Relaxed structures from a DFT study of these cases:
- Ge on Ga's site with added H near the interface of SiO2 on the polar faces of GaN
- Ge on Ga's site near the interface of SiO2 on the polar faces of GaN

They can include metastable forms and reference structures, such as a clean host or a free molecule. Learned potentials proposed many of the starting structures, and made any amorphous part.

A periodic cell (Ga78GeH6N75O73Si33, charge +1), relaxed in r2SCAN:
266
Lattice="11.4786 0 0 -0.4415 11.4701 0 0.483 -0.349 25.1699" pbc="T T T"
N 2.296 8.858 0.441
N 8.452 7.21 0.514
N 4.586 11.124 0.607
N 9.373 4.191 0.708
N 3.214 5.743 0.723
N 0.11 6.49 0.72
N 5.404 8.02 0.693
N 6.241 4.89 0.752
N 10.702 9.571 0.831
N 1.881 0.471 0.851
N 10.306 1.196 0.911
N 7.189 1.934 0.904
N 1.002 3.477 0.853
N 7.714 10.363 0.851
N 4.102 2.732 0.972
Ga 4.064 9.358 1.211
Ga 3.71 0.891 1.346
Ga 8.006 5.441 1.265
Ga 1.872 7.073 1.262
Ga 10.245 7.743 1.251
Ga 7.193 8.556 1.32
Ga 1.022 10.099 1.314
Ga 6.75 0.121 1.383
Ga 8.97 2.439 1.436
Ga 2.755 4.006 1.436
Ga 11.115 4.749 1.359
Ga 4.99 6.21 1.37
Ga 0.556 1.712 1.499
Ga 5.872 3.195 1.526
Ga 9.447 10.898 1.494
N 10.243 7.782 3.25
N 4.082 9.325 3.224
N 3.671 0.896 3.337
N 11.139 4.729 3.324
N 8.051 5.501 3.264
N 4.978 6.261 3.319
N 1.89 7.053 3.256
N 7.183 8.542 3.283
N 1.014 10.076 3.284
N 6.744 0.126 3.352
N 0.576 1.683 3.425
N 8.944 2.443 3.395
N 5.86 3.197 3.446
N 2.758 3.984 3.376
N 9.41 10.851 3.424
Ga 3.206 5.776 3.944
Ga 0.111 6.527 3.9
Ga 8.5 7.266 3.932
Ga 5.405 8.057 3.903
Ga 2.339 8.822 3.925
Ga 10.736 9.546 3.944
Ga 1.904 0.382 3.962
Ga 10.282 1.176 4.022
Ga 7.184 1.906 4.008
Ga 4.074 2.684 3.999
Ga 0.991 3.479 3.995
Ga 9.368 4.245 3.96
Ga 6.308 5.002 3.976
Ga 7.629 10.322 3.966
Ga 4.536 11.086 3.954
N 1.889 0.38 5.924
N 0.992 3.463 5.933
N 9.364 4.246 5.918
N 6.296 5.006 5.938
N 3.224 5.765 5.905
N 0.119 6.523 5.883
N 8.496 7.279 5.91
N 5.419 8.052 5.893
N 2.346 8.829 5.903
N 10.744 9.557 5.906
N 7.629 10.322 5.937
N 4.54 11.087 5.935
N 10.281 1.163 5.976
N 7.167 1.917 5.951
N 4.071 2.692 5.958
Ga 8.935 2.452 6.536
Ga 11.142 4.731 6.529
Ga 4.978 6.277 6.543
Ga 1.896 7.038 6.501
Ga 10.266 7.792 6.533
Ga 7.178 8.546 6.542
Ga 4.107 9.31 6.545
Ga 9.413 10.819 6.542
Ga 6.75 0.132 6.566
Ga 3.643 0.892 6.555
Ga 0.59 1.672 6.565
Ga 5.85 3.216 6.552
Ga 2.744 3.991 6.553
Ga 8.05 5.506 6.589
Ga 1.01 10.083 6.575
N 1.923 7.041 8.435
N 6.761 0.137 8.53
N 3.645 0.883 8.514
N 0.608 1.662 8.528
N 8.917 2.448 8.468
N 5.835 3.237 8.506
N 2.724 4.01 8.5
N 11.139 4.71 8.478
N 10.246 7.798 8.494
N 9.427 10.796 8.5
N 8.028 5.504 8.56
N 5.002 6.328 8.558
N 7.138 8.538 8.557
N 4.166 9.271 8.571
N 1.024 10.083 8.563
Ga 10.267 1.169 9.018
Ga 0.147 6.514 9.003
Ga 7.162 1.954 9.136
Ga 4.047 2.719 9.07
Ga 9.374 4.21 9.133
Ga 4.554 11.142 9.145
Ga 1.905 0.393 9.242
Ga 0.973 3.454 9.191
Ga 3.189 5.767 9.187
Ga 8.518 7.263 9.21
Ge 5.455 8.03 9.2
Ga 2.316 8.777 9.162
Ga 10.746 9.537 9.218
Ga 7.672 10.36 9.18
Ga 6.277 4.973 9.252
N 10.231 1.181 10.894
N 0.223 6.519 10.867
N 3.984 2.753 10.952
N 7.121 1.956 11.083
N 9.353 4.202 11.072
N 3.219 5.762 11.101
N 5.478 8.054 11.133
N 2.368 8.791 11.107
N 7.739 10.367 11.12
N 4.535 11.15 11.122
N 0.897 3.427 11.217
N 8.505 7.265 11.176
N 1.928 0.403 11.296
N 6.213 4.952 11.253
N 10.786 9.48 11.258
Ga 4.107 9.355 11.495
Ga 11.102 4.84 11.611
Ga 6.803 0.167 11.718
Ga 0.429 1.569 11.721
Ga 8.921 2.412 11.673
Ga 5.714 3.11 11.739
Ga 10.351 7.587 11.688
Ga 9.542 10.91 11.689
Ga 3.743 1.05 11.768
Ga 2.712 3.988 11.8
Ga 8.017 5.442 11.779
Ga 1.884 6.989 11.804
Ga 7.29 8.621 11.879
Ga 1.085 10.037 11.938
Ga 4.902 6.239 11.952
O 10.615 6.054 13.049
O 10.972 0.332 13.185
O 4.879 2.035 13.211
H 2.752 3.946 13.322
H 1.675 6.915 13.31
O 6.639 -0.169 13.45
O 8.924 1.964 13.428
O 8.173 5.309 13.563
O 7.353 8.915 13.671
O 1.473 9.776 13.673
O 4.817 6.432 13.757
Si 9.598 5.579 14.247
Si 9.824 0.917 14.257
Si 7.066 10.344 14.407
O 8.511 11.086 14.717
Si 4.963 2.423 14.821
O 6.056 3.643 14.86
O 10.144 4.235 14.929
O 3.163 8.082 14.898
Si 2.393 9.504 14.957
O 3.559 10.647 14.956
Si 3.946 6.683 15.108
O 3.51 2.902 15.337
O 2.851 5.476 15.28
O 9.633 6.825 15.276
O 10.58 1.676 15.464
O 5.449 1.199 15.744
O 0.985 3.508 15.653
O 6.107 10.235 15.719
Si 10.898 3.206 15.922
Si 2.496 4.027 15.919
O 7.383 5.842 16.025
Si 4.744 11.081 15.987
Si 6.782 4.317 16.156
O 1.548 9.575 16.315
Si 8.528 6.948 16.441
O 4.804 6.79 16.514
O 8.199 8.528 16.645
O 7.907 3.292 16.687
O 10.511 9.876 16.852
O 5.622 4.447 17.287
O 10.354 3.366 17.453
O 2.609 4.14 17.501
Si 0.5 9.596 17.519
Si 9.032 9.654 17.486
O 4.232 10.804 17.491
O 8.118 10.978 17.668
Si 5.276 5.941 17.842
O 9.127 6.478 17.866
Si 8.824 3.207 18.034
O 0.526 8.166 18.302
O 0.915 10.796 18.543
O 6.609 6.436 18.671
O 8.586 1.822 18.811
Si 2.749 4.878 18.915
O 4.062 5.836 18.896
Si 4.884 -0.178 19.025
Si 8.018 0.321 18.981
O 9.384 9.2 19.008
O 6.427 0.278 19.132
O 8.355 4.366 19.075
Si 8.14 5.975 19.057
O 1.461 5.807 19.217
O 3.995 1.156 19.284
Si 0.992 7.307 19.601
O 2.925 3.661 19.942
O 4.041 10.046 20.008
Si 1.201 -0.13 20.071
O 2.266 8.06 20.248
O 1.644 1.415 20.28
Si 3.129 2.104 20.285
O 8.156 11.087 20.329
Si 9.435 10.107 20.361
O 8.599 6.621 20.455
O 10.704 11.097 20.499
O 11.231 7.146 20.654
Si 2.879 9.386 20.944
O 1.702 10.489 21.067
Si 9.767 7.369 21.297
O 9.466 8.953 21.479
O 3.954 2.198 21.672
O 5.346 0.041 22.328
O 3.251 8.939 22.472
Si 4.828 1.479 22.804
O 9.661 6.754 22.822
O 5.73 8.961 23.413
O 4.916 4.469 23.513
O 11.06 4.587 23.548
O 1.122 7.648 23.508
O 6.043 2.236 23.58
O 9.766 2.226 23.628
O 8.361 4.421 23.643
O 2.322 5.039 23.567
O 1.115 1.193 23.735
O 6.969 6.56 23.657
O 7.786 -0.245 23.811
O 4.271 6.911 23.805
O 8.316 8.633 23.84
Si 2.288 8.704 23.774
O 9.912 10.649 23.833
Ga 5.599 10.703 23.771
Ga 0.757 5.9 23.921
Si 8.526 7.046 23.937
O 1.633 10.199 23.879
O 3.697 1.032 23.953
Si 9.788 3.767 24.049
Ga 6.601 4.003 23.963
Ga 10.851 0.892 24.1
Si 3.772 5.382 24.091
Si 5.732 7.558 24.086
Si 8.443 10.168 24.245
Si 2.307 0.28 24.256
H 7.642 1.554 25.047
H 1.496 3.075 24.999
H 11.129 9.344 24.984
H 4.666 2.407 25.126

A periodic cell (Ga78GeH6N75O73Si33, charge +2, net moment 1 μB), relaxed in r2SCAN:
266
Lattice="11.4786 0 0 -0.4415 11.4701 0 0.483 -0.349 25.1699" pbc="T T T"
N 2.313 8.854 0.418
N 8.483 7.227 0.528
N 4.598 11.131 0.597
N 9.401 4.205 0.712
N 3.252 5.738 0.73
N 0.141 6.482 0.712
N 5.417 8.035 0.684
N 1.883 0.459 0.844
N 6.292 4.962 0.788
N 10.713 9.571 0.838
N 7.722 10.373 0.849
N 10.312 1.194 0.906
N 7.205 1.956 0.879
N 4.121 2.734 0.917
N 1.023 3.471 0.854
Ga 4.07 9.37 1.221
Ga 3.714 0.898 1.339
Ga 8.071 5.468 1.33
Ga 1.894 7.072 1.268
Ga 10.284 7.744 1.267
Ga 7.211 8.572 1.339
Ga 1.033 10.089 1.328
Ga 6.764 0.142 1.385
Ga 8.988 2.447 1.445
Ga 2.773 3.996 1.446
Ga 11.148 4.748 1.379
Ga 5.001 6.249 1.421
Ga 0.562 1.708 1.504
Ga 5.888 3.221 1.484
Ga 9.458 10.899 1.505
N 4.098 9.332 3.218
N 6.757 0.139 3.343
N 3.684 0.906 3.318
N 11.161 4.733 3.331
N 8.078 5.512 3.29
N 4.994 6.275 3.341
N 1.91 7.056 3.251
N 10.264 7.783 3.253
N 7.199 8.55 3.288
N 1.032 10.077 3.286
N 0.589 1.685 3.422
N 8.961 2.451 3.393
N 5.875 3.213 3.406
N 2.779 3.986 3.371
N 9.424 10.855 3.426
Ga 0.131 6.531 3.916
Ga 5.422 8.072 3.927
Ga 2.356 8.825 3.937
Ga 1.919 0.387 3.968
Ga 10.295 1.18 4.033
Ga 7.195 1.922 4.004
Ga 4.098 2.69 3.999
Ga 1.011 3.478 4.005
Ga 9.394 4.246 3.983
Ga 6.326 5.006 3.99
Ga 3.219 5.778 3.96
Ga 8.522 7.281 3.955
Ga 10.752 9.551 3.956
Ga 7.642 10.335 3.976
Ga 4.549 11.098 3.956
N 1.904 0.385 5.921
N 7.179 1.927 5.943
N 4.088 2.697 5.95
N 1.008 3.466 5.935
N 9.381 4.25 5.927
N 6.31 5.011 5.939
N 3.238 5.768 5.909
N 0.135 6.527 5.887
N 8.511 7.287 5.919
N 5.433 8.06 5.9
N 2.361 8.833 5.904
N 10.758 9.562 5.909
N 7.64 10.33 5.937
N 4.552 11.094 5.927
N 10.293 1.169 5.978
Ga 8.946 2.456 6.546
Ga 11.16 4.734 6.543
Ga 1.91 7.042 6.514
Ga 10.282 7.798 6.547
Ga 6.762 0.142 6.57
Ga 3.657 0.898 6.56
Ga 0.604 1.676 6.575
Ga 5.864 3.221 6.563
Ga 2.759 3.993 6.562
Ga 8.065 5.511 6.601
Ga 4.992 6.283 6.555
Ga 7.193 8.556 6.557
Ga 4.12 9.318 6.556
Ga 1.024 10.088 6.584
Ga 9.426 10.825 6.552
N 1.933 7.045 8.441
N 6.771 0.143 8.529
N 3.655 0.888 8.512
N 0.619 1.665 8.531
N 8.927 2.452 8.473
N 5.846 3.242 8.508
N 2.735 4.013 8.502
N 11.15 4.713 8.485
N 10.259 7.801 8.499
N 9.437 10.801 8.502
N 8.039 5.508 8.565
N 5.013 6.333 8.56
N 7.15 8.543 8.561
N 4.177 9.276 8.57
N 1.035 10.087 8.565
Ga 10.277 1.173 9.028
Ga 0.157 6.518 9.017
Ga 7.172 1.958 9.145
Ga 4.057 2.722 9.078
Ga 9.385 4.213 9.145
Ga 0.984 3.457 9.204
Ga 3.2 5.77 9.195
Ga 8.53 7.267 9.218
Ge 5.464 8.035 9.207
Ga 2.328 8.781 9.169
Ga 10.755 9.541 9.227
Ga 7.682 10.366 9.187
Ga 4.563 11.148 9.15
Ga 1.916 0.397 9.251
Ga 6.287 4.976 9.261
N 10.239 1.184 10.901
N 0.23 6.522 10.878
N 3.991 2.755 10.956
N 7.127 1.96 11.088
N 9.361 4.204 11.081
N 3.227 5.764 11.105
N 5.485 8.057 11.134
N 2.379 8.793 11.11
N 7.745 10.372 11.123
N 4.541 11.155 11.12
N 0.904 3.43 11.224
N 8.513 7.267 11.179
N 1.935 0.406 11.3
N 6.22 4.954 11.257
N 10.791 9.483 11.256
Ga 4.117 9.361 11.502
Ga 11.109 4.843 11.626
Ga 6.809 0.17 11.724
Ga 0.436 1.571 11.729
Ga 8.927 2.414 11.683
Ga 5.72 3.112 11.747
Ga 10.357 7.59 11.7
Ga 9.547 10.911 11.697
Ga 3.75 1.053 11.777
Ga 2.721 3.991 11.806
Ga 8.023 5.446 11.785
Ga 1.893 6.992 11.812
Ga 7.297 8.622 11.881
Ga 1.089 10.037 11.933
Ga 4.909 6.242 11.958
O 10.615 6.058 13.061
O 10.963 0.323 13.194
O 4.875 2.028 13.214
H 2.765 3.943 13.327
H 1.683 6.911 13.317
O 8.911 1.951 13.433
O 6.181 11.282 13.448
O 8.167 5.319 13.57
O 7.359 8.907 13.671
O 1.45 9.743 13.665
O 4.817 6.44 13.761
Si 9.812 0.907 14.265
Si 9.593 5.578 14.256
Si 7.055 10.331 14.407
O 8.493 11.081 14.729
Si 4.95 2.41 14.826
O 6.043 3.629 14.871
O 10.13 4.224 14.927
O 3.153 8.075 14.919
Si 2.371 9.489 14.949
O 3.531 10.639 14.942
Si 3.942 6.678 15.112
O 3.497 2.891 15.342
O 2.848 5.468 15.272
O 9.626 6.812 15.299
O 10.568 1.666 15.471
O 0.973 3.502 15.648
O 5.43 1.181 15.745
O 6.083 10.212 15.709
Si 10.887 3.199 15.921
Si 2.484 4.023 15.909
O 7.374 5.815 16.043
Si 4.723 11.061 15.969
Si 6.769 4.293 16.17
O 1.506 9.57 16.295
O 4.798 6.774 16.521
Si 8.511 6.929 16.454
O 8.15 8.503 16.646
O 7.892 3.265 16.697
O 10.455 9.854 16.838
O 5.611 4.428 17.304
O 10.345 3.36 17.455
O 2.587 4.152 17.493
Si 0.448 9.567 17.485
Si 8.977 9.636 17.478
O 4.206 10.774 17.475
O 8.06 10.958 17.666
Si 5.269 5.927 17.849
O 9.11 6.477 17.888
Si 8.818 3.19 18.037
O 0.488 8.137 18.266
O 0.859 10.748 18.53
O 6.595 6.416 18.694
O 8.584 1.804 18.816
Si 2.727 4.894 18.9
O 4.051 5.834 18.904
Si 4.84 -0.156 18.986
Si 7.97 0.32 18.97
O 9.33 9.181 19.003
O 6.374 0.328 19.114
O 8.348 4.347 19.082
Si 8.127 5.954 19.07
O 3.919 1.169 19.207
O 1.451 5.826 19.23
Si 0.963 7.324 19.583
O 2.879 3.669 19.93
Si 1.118 -0.14 20.03
O 4.005 10.107 20.028
O 1.51 1.428 20.137
Si 2.995 2.09 20.172
O 2.214 8.115 20.242
Si 9.363 10.09 20.35
O 8.081 11.066 20.322
O 8.585 6.579 20.488
O 10.639 11.069 20.495
O 11.208 7.174 20.644
Si 2.827 9.437 20.934
O 1.666 10.562 21.063
Si 9.748 7.371 21.289
O 9.392 8.943 21.478
O 3.716 2.066 21.625
O 5.48 0.087 22.295
O 3.222 9.007 22.475
Si 4.657 1.395 22.689
O 9.704 6.788 22.839
O 5.87 2.291 23.366
O 5.694 8.95 23.386
O 11.135 4.538 23.538
O 1.176 7.578 23.469
O 4.99 4.343 23.588
O 8.472 4.488 23.599
O 2.382 4.951 23.578
O 1.102 1.187 23.732
O 9.748 2.224 23.653
O 6.997 6.52 23.685
O 4.36 6.805 23.743
O 7.774 -0.245 23.814
O 8.248 8.624 23.85
Si 2.261 8.702 23.766
O 9.899 10.634 23.82
Ga 5.593 10.69 23.797
O 3.681 0.867 23.899
Ga 0.819 5.851 23.921
O 1.513 10.15 23.894
Ga 6.736 4.485 24.02
Si 8.589 7.062 23.963
Ga 10.835 0.88 24.098
Si 9.848 3.764 24.062
Si 3.813 5.317 24.119
Si 5.742 7.567 24.095
Si 8.434 10.167 24.248
Si 2.247 0.223 24.258
H 7.71 1.571 25.024
H 1.51 3.072 25
H 11.144 9.348 24.991
H 4.667 2.421 25.071

A periodic cell (Ga78GeH6N75O73Si33, charge +3), relaxed in r2SCAN:
266
Lattice="11.4786 0 0 -0.4415 11.4701 0 0.483 -0.349 25.1699" pbc="T T T"
N 2.301 8.86 0.434
N 8.455 7.215 0.516
N 4.59 11.128 0.61
N 9.378 4.196 0.71
N 6.248 4.899 0.749
N 3.222 5.746 0.723
N 0.115 6.493 0.715
N 5.406 8.024 0.689
N 1.888 0.473 0.848
N 10.705 9.573 0.833
N 10.312 1.197 0.912
N 7.194 1.939 0.9
N 1.007 3.481 0.855
N 7.717 10.367 0.853
N 4.104 2.733 0.96
Ga 10.249 7.745 1.249
Ga 4.066 9.36 1.211
Ga 3.713 0.894 1.349
Ga 8.016 5.449 1.27
Ga 1.874 7.077 1.258
Ga 7.196 8.56 1.32
Ga 1.025 10.101 1.312
Ga 6.756 0.125 1.387
Ga 8.977 2.445 1.434
Ga 2.758 4.009 1.437
Ga 11.121 4.754 1.358
Ga 4.994 6.221 1.373
Ga 0.562 1.715 1.495
Ga 5.875 3.201 1.517
Ga 9.451 10.899 1.494
N 4.088 9.327 3.224
N 3.676 0.899 3.337
N 11.146 4.733 3.326
N 8.057 5.503 3.267
N 4.984 6.264 3.32
N 1.896 7.055 3.256
N 10.249 7.783 3.251
N 7.189 8.544 3.284
N 1.02 10.078 3.284
N 6.749 0.129 3.353
N 0.581 1.686 3.424
N 8.951 2.445 3.395
N 5.866 3.2 3.438
N 2.766 3.986 3.377
N 9.416 10.853 3.425
Ga 3.213 5.779 3.947
Ga 0.119 6.53 3.903
Ga 8.507 7.269 3.936
Ga 5.413 8.059 3.908
Ga 2.346 8.823 3.928
Ga 10.743 9.546 3.946
Ga 1.911 0.382 3.965
Ga 10.288 1.175 4.027
Ga 7.19 1.907 4.008
Ga 4.083 2.684 4.003
Ga 0.998 3.481 3.997
Ga 9.377 4.246 3.963
Ga 6.315 5.003 3.98
Ga 7.635 10.322 3.969
Ga 4.542 11.087 3.958
N 1.895 0.383 5.926
N 1 3.465 5.939
N 9.374 4.247 5.922
N 6.302 5.008 5.94
N 3.23 5.767 5.91
N 0.127 6.525 5.887
N 8.503 7.281 5.913
N 5.425 8.054 5.896
N 2.351 8.831 5.906
N 10.75 9.559 5.907
N 7.634 10.324 5.937
N 4.545 11.09 5.935
N 10.287 1.165 5.978
N 7.174 1.92 5.95
N 4.078 2.694 5.96
Ga 8.94 2.454 6.542
Ga 11.149 4.735 6.534
Ga 4.986 6.281 6.549
Ga 1.901 7.043 6.505
Ga 10.27 7.796 6.537
Ga 7.184 8.55 6.548
Ga 9.416 10.822 6.548
Ga 6.756 0.135 6.57
Ga 3.649 0.894 6.56
Ga 0.595 1.674 6.573
Ga 5.858 3.218 6.557
Ga 2.753 3.993 6.556
Ga 8.056 5.51 6.594
Ga 4.113 9.313 6.55
Ga 1.014 10.087 6.582
N 1.928 7.044 8.447
N 6.767 0.138 8.531
N 3.649 0.885 8.518
N 0.613 1.665 8.534
N 8.923 2.449 8.471
N 5.842 3.237 8.508
N 2.729 4.012 8.511
N 11.147 4.712 8.488
N 10.253 7.799 8.498
N 9.433 10.797 8.502
N 8.035 5.504 8.562
N 5.005 6.328 8.566
N 7.144 8.538 8.559
N 4.172 9.273 8.572
N 1.029 10.086 8.567
Ga 10.272 1.167 9.027
Ga 0.149 6.518 9.005
Ga 7.169 1.951 9.142
Ga 4.058 2.715 9.073
Ga 9.378 4.209 9.142
Ga 0.978 3.451 9.202
Ga 3.197 5.769 9.182
Ga 8.523 7.264 9.215
Ge 5.461 8.033 9.206
Ga 2.325 8.787 9.164
Ga 10.75 9.54 9.227
Ga 7.678 10.36 9.187
Ga 4.561 11.144 9.151
Ga 1.911 0.396 9.255
Ga 6.285 4.971 9.258
N 10.235 1.182 10.9
N 0.228 6.522 10.876
N 3.988 2.755 10.957
N 7.126 1.956 11.086
N 9.361 4.202 11.077
N 3.223 5.761 11.117
N 5.481 8.054 11.135
N 2.377 8.797 11.114
N 7.743 10.367 11.124
N 4.539 11.154 11.122
N 0.901 3.427 11.238
N 8.51 7.264 11.177
N 1.933 0.408 11.303
N 6.22 4.949 11.254
N 10.789 9.481 11.261
Ga 4.12 9.363 11.511
Ga 11.102 4.841 11.631
Ga 6.809 0.167 11.729
Ga 0.426 1.56 11.748
Ga 8.924 2.411 11.684
Ga 10.348 7.594 11.705
Ga 9.54 10.911 11.7
Ga 3.75 1.048 11.783
Ga 5.724 3.109 11.752
Ga 2.72 3.982 11.784
Ga 8.022 5.443 11.784
Ga 1.89 7.004 11.774
Ga 7.296 8.62 11.886
Ga 1.081 10.045 11.944
Ga 4.925 6.245 11.953
O 10.629 6.064 13.059
O 10.975 0.339 13.189
O 4.883 2.027 13.206
H 2.767 3.949 13.321
H 1.683 6.918 13.301
O 8.909 1.947 13.43
O 6.18 11.263 13.449
O 8.184 5.305 13.563
O 7.354 8.893 13.675
O 1.449 9.758 13.674
O 4.826 6.437 13.752
Si 9.815 0.908 14.267
Si 9.604 5.575 14.258
Si 7.062 10.32 14.414
O 8.508 11.067 14.703
Si 4.964 2.409 14.823
O 6.049 3.635 14.861
O 10.157 4.223 14.912
O 3.118 8.047 14.868
O 3.558 10.611 14.945
Si 2.374 9.489 14.956
Si 3.933 6.667 15.091
O 2.836 5.444 15.204
O 3.501 2.885 15.319
O 9.633 6.816 15.287
O 10.561 1.665 15.476
O 5.437 1.176 15.736
O 0.98 3.477 15.653
O 6.102 10.214 15.722
Si 10.889 3.195 15.927
Si 2.485 4.009 15.898
O 7.368 5.843 16.02
Si 4.736 11.057 15.983
Si 6.776 4.314 16.158
O 1.54 9.562 16.316
Si 8.518 6.945 16.445
O 4.763 6.767 16.508
O 8.187 8.525 16.638
O 7.905 3.294 16.683
O 10.499 9.869 16.847
O 5.613 4.442 17.286
O 10.347 3.373 17.454
O 2.615 4.202 17.467
Si 0.483 9.586 17.517
Si 9.019 9.65 17.484
O 4.216 10.784 17.485
O 8.106 10.974 17.661
Si 5.268 5.934 17.846
O 9.114 6.477 17.871
Si 8.817 3.207 18.036
O 0.515 8.158 18.299
O 0.9 10.783 18.544
O 6.598 6.438 18.666
O 8.581 1.82 18.806
Si 2.74 4.896 18.906
O 4.058 5.845 18.906
Si 4.874 -0.177 19.01
Si 8.006 0.322 18.971
O 9.371 9.196 19.006
O 6.412 0.289 19.116
O 8.34 4.363 19.076
Si 8.129 5.972 19.06
O 1.453 5.812 19.23
O 3.973 1.151 19.26
Si 0.977 7.312 19.604
O 2.91 3.653 19.903
O 4.037 10.064 20.022
Si 1.175 -0.134 20.064
Si 3.092 2.095 20.244
O 1.608 1.417 20.253
O 2.248 8.072 20.257
O 8.134 11.086 20.323
Si 9.411 10.104 20.357
O 8.586 6.612 20.464
O 10.686 11.085 20.508
O 11.22 7.157 20.66
Si 2.863 9.401 20.938
O 1.695 10.512 21.071
Si 9.752 7.373 21.292
O 9.433 8.953 21.482
O 3.901 2.179 21.65
O 5.432 0.09 22.316
O 3.249 8.972 22.477
Si 4.795 1.493 22.772
O 9.668 6.764 22.828
O 5.709 8.967 23.412
O 5.995 2.289 23.546
O 4.925 4.47 23.503
O 11.076 4.571 23.547
O 1.135 7.636 23.497
O 9.752 2.22 23.648
O 8.382 4.434 23.631
O 2.324 5.02 23.574
O 1.121 1.206 23.743
O 6.97 6.55 23.661
O 7.782 -0.236 23.82
O 4.284 6.896 23.787
O 8.286 8.634 23.847
Si 2.28 8.71 23.767
O 9.911 10.646 23.839
Ga 5.597 10.705 23.79
O 3.711 0.977 23.924
Ga 0.759 5.896 23.906
Si 8.531 7.05 23.936
O 1.596 10.191 23.889
Si 9.798 3.766 24.048
Ga 6.628 4.073 23.959
Ga 10.854 0.89 24.086
Si 3.767 5.38 24.095
Si 5.736 7.561 24.082
Si 8.44 10.17 24.245
Si 2.298 0.269 24.251
H 7.668 1.552 25.044
H 1.498 3.082 25
H 11.133 9.347 24.985
H 4.664 2.41 25.114
